Simulation summary

r²SCAN+rVV10 gives Cs3(CO3)F (space group R-3c, rhombohedral) a V/N of 22 Å3/atom.
HSE06+D3 predicts that tetragonal AgGaS2 has a net magnetization of 0.0 μB/atom.